Computed values

crystal & symmetry & method & result \\
\hline
C$_{6}$H$_{18}$Si$_{2}$Te & C2/c & r2SCAN+rVV10 & formation energy -0.23 eV per atom \\
LiSm2OsO6 & P21/c & r2SCAN & shear modulus 63.9 GPa; E-modulus 165 GPa; Poisson ratio 0.29; crystal density 8.33 g/cm^3; hydrostatic bulk modulus 132 GPa; universal anisotropy factor A$_{U}$ 0.33 \\
Pd4Cu4Au & I4/mmm & r2SCAN & Pd-4d N(E$_{F}$) per eV per Pd atom 0.64; Cu-3d N(E$_{F}$) per eV per Cu atom 0.12; Au-5d N(E$_{F}$) per eV per Au atom 0.30 \\
Pu$_{7}$O$_{12}$ & R$\bar{3}$ & r2SCAN & saturation magnetization 1.30 T; P(E$_{F}$) 100 % \\
HgZnPdF6 & P-31c & r2SCAN & size of the spin moment per palladium atom with spin-orbit interaction included 1.41 μB \\
Bi$_{2}$Sr$_{4}$Sb & I$\bar{4}$2d & r2SCAN+rVV10 & Sr-4d N(E$_{F}$) per eV per Sr atom 0.34; Bi-6s N(E$_{F}$) per eV per Bi atom 0.007; Bi-6p N(E$_{F}$) per eV per Bi atom 1.48; Sb-5s N(E$_{F}$) per eV per Sb atom 0.007; Sb-5p N(E$_{F}$) per eV per Sb atom 1.06 \\
PuRb$_{2}$I$_{4}$Br$_{2}$ & C2/m & r2SCAN+rVV10 & density of states effective mass for electrons 13 m_e; conduction-band effective DOS at 300 K 1.2e+21 cm⁻³; energy of the next same-spin conduction band above the lowest conduction band 0.19 eV; effective hole mass 1.2 m_e; valence band DOS mass 2.0 m_e; valence band effective density of states N$_{v}$ at 300 K 6.9e+19 cm⁻³ \\
AmCl$_{3}$ & P6$_{3}$/m & r2SCAN & 6d orbital population per Am atom (occupied states) 1.7; 5f orbital population per Am atom (occupied states) 6.2; mean energy of the filled americium 5f states measured from the valence band edge -0.80 eV; 3p orbital population per Cl atom (occupied states) 5.3; mean energy of the filled chlorine 3p states measured from the valence band edge -2.47 eV \\